Computed values

1. LiN₃H₈ (C222₁, orthorhombic): r2SCAN+rVV10 formation energy -0.4 eV/atom
2. AlMnAg₂Te₄ (I4̄, tetragonal): r2SCAN+rVV10 formation energy -0.3 eV/atom
3. RuGd₂Si₂ (C2/m, monoclinic): DFT (r2SCAN) formation energy -0.9 eV/atom
4. CuPd₆Sb (P4/mmm, tetragonal): DFT (r2SCAN) formation energy -0.2 eV/atom
5. LuGdBa₃S₆ (R3̄c, rhombohedral): r2SCAN+rVV10 formation energy -2.5 eV/atom
6. CrAgRb₂Se₄ (Fddd, orthorhombic): r2SCAN+rVV10 formation energy -0.8 eV/atom
7. Cs3Ce2YS6 (C2/m): r2SCAN+rVV10 formation energy -2.1 eV/atom
8. ZrRuSn (P-62m): DFT (r2SCAN) formation energy -0.6 eV/atom
9. IrLi₂Na₃O₆ (C2/m, monoclinic): DFT (r2SCAN) formation energy -1.5 eV/atom
10. V₄Ta₂C₃As₃ (C2/c, monoclinic): DFT (r2SCAN) formation energy -0.6 eV/atom
11. BiTl₂SbS₄ (Imma, orthorhombic): r2SCAN+rVV10 formation energy -0.4 eV/atom
12. In₈CoY₂ (P4/mmm, tetragonal): DFT (r2SCAN) formation energy -0.4 eV/atom
13. Mo₃CsTe₃ (P6₃/m, hexagonal): r2SCAN+rVV10 formation energy -0.6 eV/atom
14. ordered ScSb₀.₅P₀.₅ (P6₃/mmc, hexagonal): DFT (r2SCAN) formation energy -1.4 eV/atom
15. UAg₂CeO₂Se₂ (P4mm, tetragonal): DFT (r2SCAN) formation energy -2.0 eV/atom
16. NpAgLi₂Cl₈ (P1̄, triclinic): r2SCAN+rVV10 formation energy -1.7 eV/atom